{"compound": "Ti(NH2)Cp adsorbed on N/Ti-terminated TiN(100)", "method": "rev-vdW-DF2", "d_min(Ti–N), adsorbate Ti to surface N [Å]": 1.94, "shortest Ti-Ti bond length at the adsorbate/surface interface [Å]": 2.90, "d_min(N–Ti), adsorbate N to surface Ti [Å]": 2.18, "longest Ti-C bond length in the adsorbate [Å]": 2.42, "longest C-C bond length in the adsorbate [Å]": 1.44, "length of the Ti–N bond in the adsorbed state [Å]": 2.04}